First-principles data

O7Sc3V in C222_1, #20 | r²SCAN + SOC | undoped Seebeck coefficient with scattering by density of states (900 K): 286 μV/K
AuS2Sb2 in P2_1/m, #11 | r²SCAN + SOC (remark: The undoped crystal's own electrons and holes change the coefficient by 10 μV/K or more up to 10²¹ per cm³ at 300 K, up to 10²¹ at 600 K and up to 10²¹ at 900 K, and the second set's often at heavier doping and lower temperature too. Those values hang on the overlap, and on giving electrons and holes the same relaxation time. r2SCAN can close a real gap. HSE06 gives these bands no gap) | undoped Seebeck coefficient with scattering by density of states (300 K): 16 μV/K | undoped Seebeck coefficient with scattering by density of states (600 K): 17 μV/K | undoped Seebeck coefficient with scattering by density of states (900 K): 17 μV/K
AuGa5Te8 in C2, #5 | HSE06 + SOC | undoped Seebeck coefficient with scattering by density of states (300 K): -561 μV/K | undoped Seebeck coefficient with scattering by density of states (600 K): -345 μV/K | undoped Seebeck coefficient with scattering by density of states (900 K): -253 μV/K
Cu3NbSeTe3 in R3m, #160 | HSE06 + SOC | undoped Seebeck coefficient with scattering by density of states (900 K): 746 μV/K